Compound  Case  Method  Remark  Energy of the pre-reaction complex relative to the gas-phase molecule and the bare glass [eV]
silicon oxycarbide (amorphous, 9 at% C, 0 at% H, model formula Si₄₂C₁₀O₆₄)  reaction Si-O + NH3 → Si-NH2 + H-O of one molecule with one Si-O bond, at one 1.67 Å bond picked for a low transition state, with the attacked Si bonded to 4 O, and the leaving O to 2 Si at an angle of 158° to the bond  rev-vdW-DF2 on r²SCAN+rVV10 geometries  not checked against measurements; the glass is a bond-switching model; other bonds change too  -1.12
fluorosilicate glass (SiOF) with 7% F (modelled as Si36F8O68)  reaction Si-F + HCl → Si-Cl + HF of one molecule with one Si-F bond, at one 1.58 Å bond picked for a low transition state, with the attacked Si bonded to F at 1.58, O at 1.60, O at 1.61 and O at 1.61 Å, and the leaving F to 1 Si  r²SCAN+rVV10  not checked against measurements; the glass is a bond-switching model  -0.27
SiO₂ (amorphous, Si:OH = 6:1, model formula Si₃₆O₇₅H₆)  reaction Si-O + HF → Si-F + H-O of one molecule with one Si-O bond, at one 1.62 Å bond picked as typical, with the attacked Si bonded to 4 O, and the leaving O to 2 Si at an angle of 131° to the bond  PBE0-D3(BJ) on r²SCAN+rVV10 geometries  not checked against measurements; the glass is a bond-switching model  0.35
B/P co-doped amorphous silica (3 B and 2 P per 14 Si, Si₂₈B₆P₄O₇₅ supercell)  reaction P-O + NH3 → P-NH2 + H-O of one molecule with one P-O bond, at one 1.58 Å bond picked for a low transition state and for a low product, with the attacked P bonded to 4 O, and the leaving O to 1 P and 1 Si at an angle of 122° to the bond  rev-vdW-DF2 on r²SCAN+rVV10 geometries  not checked against measurements; the glass is a bond-switching model; other bonds change too  -0.93